DD-PBE0 on HSE06 geometries predicts that the (N_i + Mn_Ga) complex in hexagonal GaN (charge +1, spin 2, about Cs symmetry, nucleus: Ga with 4 N at 1.94 to 1.97 Å, 3.16 Å from the atom with the most spin, mean of 2 alike) (remark: a state with opposed spins is lower; not HSE06's ground state; the isotropic part lacks core polarization) has a ⁶⁹Ga isotropic hyperfine coupling of 12.3 MHz and an axial hyperfine coupling constant b of ⁶⁹Ga (with A∥ = a + 2b) of 0.69 MHz.

r2SCAN with a full core hole predicts that an O atom (neighbours Ga at 1.87 Å (which has 4 O), Ga at 1.95 Å (4 O), Zn at 2.07 Å (4 O), Zn at 2.16 Å (4 O); 2.89 Å from the defect) at an O vacancy (charge +2; the missing O was bonded to 3 Zn; nearest metals Zn at 2.1 Å, Zn at 2.7 Å, Zn at 2.7 Å, Ga at 3.2 Å and Zn at 3.3 Å) in Ga-Zn-O in the amorphous phase (Ga:Zn at. ratio 1:2) (1 eV broadening, energy scale calibrated to ZnO's measured peak) (remark: such values missed their lab check; a learned potential made the glass; includes a lasting rearrangement of the glass) has a leading-edge position of the O K-edge XAS at σ_abs = 0.25 Mb of 532.66 eV, a spectral centroid E_c of the oxygen K-edge absorption in the range 528 to 548 eV of 538.77 eV, a photon energy of the 1st of 3 absorption maxima at the oxygen K edge of 534.8 eV, an energy of the 2nd of 3 maxima in the oxygen K-edge X-ray absorption spectrum of 539.3 eV and an energy of the 3rd of 3 peaks in the O K-edge XAS spectrum of 546.7 eV.

HSE06 ΔSCF on r2SCAN+rVV10 geometries predicts that a surface Al atom (bonded to 5 O, and to Br of the adsorbate; 0.1 Å below the adsorbate-free surface's top heavy atom) beside reacted HBr (split into Br (on Al) and H (on O)) on bare alpha-Al2O3 (1-102) (coverage 0.82 per nm²) (remark: its lab check passed, but had no case like this; its calibration, in a metal, may not carry over; other products may be lower) has an E_B(Al 2p3/2) (adsorbate-free surface E_vac = 0, calibrated to one experimental line) of 79.13 eV.

r2SCAN meta-GGA predicts that an additional silver atom in an amorphous SiOCN matrix containing 11% hydrogen (charge +1, mean over cells' lowest sites) (remark: this method missed its lab check; the glass is a bond-switching model) has a nearest-neighbour distance from Ag of 2.33 angstrom.

r2SCAN ΔSCF on r2SCAN+rVV10 geometries gives a C atom (in C7H9O3Ru; bonded to 2 H and 2 C) of the adsorbed product of the step O-Ru(EtCp)* + O3 → O-Ru(EtCpO3)* (earlier: Ru(EtCp)(dmpd) binds at O-H and loses dmpd as Hdmpd; dmpd = 2,4-dimethylpentadienyl) on hydroxylated α-cristobalite SiO2(101) (single silanols, 4.9 OH/nm²) (coverage 0.61 per nm²) (remark: not checked against measurements; the product may have lower forms) a core-level C 1s binding-energy shift (relative to C bonded to 2 H and 2 C in gaseous Ru(EtCp)(dmpd)) of -0.13 eV, an initial-state part of the C 1s shift (relative to C bonded to 2 H and 2 C in gaseous Ru(EtCp)(dmpd)) of 0.42 eV and a final-state (screening) part of the C 1s shift (relative to C bonded to 2 H and 2 C in gaseous Ru(EtCp)(dmpd)) of -0.55 eV.

HSE06 ΔSCF on r2SCAN+rVV10 geometries predicts that an O atom (in C2H3O2; bonded to C, and to La of the surface; accepting an H bond from O; one of 2 alike) of reacted acetic acid (split into C2H3O2 (on La) and H (on O)) on hydroxylated hexagonal La2O3(0001) with a surface OH concentration of 10.0 × 10¹⁴ cm⁻² (coverage 0.83 per nm²) (remark: its lab check passed, but had no case like this; one of several forms of this termination; the surface is metastable, as it has a lower form; other products may be lower; a little less sure, as it converged slowly) has an E_B(O 1s) (adsorbate-free surface E_vac = 0, calibrated to one experimental line) of 535.31 eV.

r2SCAN meta-GGA predicts that N on O's site with added H near the interface of amorphous Al2O3 on β-Ga2O3(-201) (1.1 Å into the β-Ga2O3 from interface 1) (remark: one site in one model; the passivant doesn't stay bonded at the defect; includes a wider rearrangement of the stack; not checked against measurements) has a binding energy (positive if bound) relative to interstitial H 4.3 Å into the β-Ga2O3 (Fermi level at the VBM of β-Ga2O3) of 0.53 eV.

r2SCAN meta-GGA gives Sn on Ga's site at the As core of the Frank partial of vacancy type in GaAs (F-43m) (Burgers vector 1/3⟨111⟩, line along ⟨110⟩, fault plane (111), lowest core structure found, one defect per 16.0 Å of line) (remark: not checked against measurements; includes the potential of a charged line, which depends on the cell) an ε(+1/-1) − E_VBM,bulk at the core of 0.66 eV.

DD-PBE0 on HSE06 geometries predicts that the (Bi_Si + Au_Si) complex in Si-I (charge +1, spin 3/2, about C3v symmetry, nucleus: Si with 3 Si at 2.34 Å and 1 Bi at 2.62 Å, 4.41 Å from the atom with the most spin, mean of 3 alike) (remark: the ground state is unsure) has a Voronoi spin population of the atom of 0.060 electrons.

HSE06 hybrid DFT predicts that the (Si_Hf + Si_Hf) complex in baddeleyite-type HfO2 (charge +1, spin 1/2, about C1 symmetry, nucleus: O with 3 Hf at 2.07 to 2.17 Å and 1 O at 2.13 Å, 2.13 Å from the atom with the most spin) has a p contribution to the site's PAW-sphere spin magnetisation of 0.382 electrons.

GGA-PBEsol gives randomly distributed substitutional V on Ti sites in TiSi2 (Fddd, orthorhombic) (11.9 per 100 lattice sites, or 36% of the Ti sites) a typical V–V nearest-neighbor distance of 3.15 angstrom, a typical nearest-neighbor distance from V to Ti of 3.13 angstrom, a typical nearest-neighbor distance from V to Si of 2.48 angstrom, a typical Ti–Ti nearest-neighbor distance of 3.13 angstrom, a typical nearest-neighbor distance from Ti to Si of 2.51 angstrom and a typical Si–Si nearest-neighbor distance of 2.48 angstrom.

LDA on PBEsol geometries gives randomly placed Sn atoms on Ru sites in Ru (P63/mmc) (12.0 per 100 lattice sites) an electronic density of states at the Fermi energy, N(E_F) of 0.87 states/(eV atom).

r2SCAN ΔSCF predicts that an In atom (with a share of the trapped electrons; neighbours O at 2.19, 2.24, 2.24 and 2.34 Å; nearest metal Zn at 2.78 Å; 2.46 Å from the defect) at interstitial H (charge -1; as a hydroxyl; nearest metals In at 2.5 Å, Zn at 2.5 Å, Zn at 2.6 Å, Zn at 2.6 Å and Zn at 2.7 Å) in In-Zn-O in the amorphous phase (In:Zn at. ratio 1:3) (remark: not checked against measurements; a learned potential made the glass; it may ionize in a larger cell; metals trap two of the electrons, and in HSE06 such forms are almost never as stable as charge +1; includes a lasting rearrangement of the glass; without the cell's charged background, about 0.2 eV higher per unit of positive charge) has a ΔBE(In 3d) relative to the In mean in the defect-free film of -0.87 eV.

ωB97M-V/SMD//B3LYP-D4 predicts that the breaking of the germanium-germanium bond in Ge(GeH3)(OH)2-GeH3 (a molecular model of germanium) by the OH⁻ ion in water (4 further explicit waters, etchant at 1 mol/L, associative path) (remark: this method missed its lab check) has a ΔE_elec of the reactant complex vs. separated reactants of -58.1 kJ/mol, an electronic energy of TS1 (Ge–O bond formation and H transfer) relative to the separated reactants of -25.8 kJ/mol, an electronic energy of intermediate 1 (adduct) referenced to the infinitely separated reactants of -47.4 kJ/mol, a ΔE_el(TS2, Ge–Ge cleavage) vs. separated reactants of -15.0 kJ/mol, an E_elec rel. to isolated reactants (2nd intermediate, bond broken, new group on centre) of -26.2 kJ/mol and a TS3 electronic energy (H transfer, vs. free reactants) of 10.8 kJ/mol.

r2SCAN meta-GGA predicts that an O atom (bonded to 3 Ga; 3.70 Å from the defect) (the higher in shift of 2 such) at an O vacancy holding one H (charge -1; as H on metal; the missing O was bonded to 4 Ga; nearest metals Ga at 1.4 Å, Ga at 1.8 Å, Ga at 2.3 Å, Ga at 2.5 Å and Ga at 3.3 Å) in In-Ga-O in the amorphous phase (In:Ga at. ratio 1:5) (remark: not checked against measurements; a learned potential made the glass; it may ionize in a larger cell; metals trap two of the electrons, and in HSE06 such forms are almost never as stable as charge +1; without the cell's charged background, about 0.2 eV higher per unit of positive charge; with the core hole its sign may differ) has an initial-state O 1s core-level binding energy shift relative to the O average in the defect-free film of 0.79 eV and a ΔE_B(O 1s, initial state) with respect to the same site in the defect-free cell of -0.08 eV.

rev-vdW-DF2 predicts that an ordered monolayer of the amine C18H39N (R-NH2 → RNH2*, R = octadecyl) on bare RuAl(110) (5.32 molecules per nm², 2 per cell) (remark: not checked against measurements; r2SCAN+rVV10's magnetism here may be an artefact) has an average reaction energy per adsorbate (uncoated surface and gas as reference, negative = favourable) of -2.36 eV, a ΔE_rxn per unit area (vs uncoated surface + gas, negative if exothermic) of -12.6 eV/nm² and a work function of the bare surface of 4.96 eV.